Calculated properties

1. Sc2Pt2In (110) surface [P4/mbm], terminated by half a layer of In, with Sc beneath: r2SCAN work function Φ 4.1 eV
2. Hf2GaSb3 (101) surface [P-4m2], Sb-terminated, with Sb and 2 Hf beneath: r2SCAN work function Φ 4.7 eV
3. Nb3Cr3C [Fd-3m], (100) surface, ending in half a plane of Cr2C2 over 2 Cr: r2SCAN work function Φ 4.5 eV
4. MgPtNbO6 [P42nm], (100) surface, ending in 3 O over MgPtNb: r2SCAN work function Φ 7.2 eV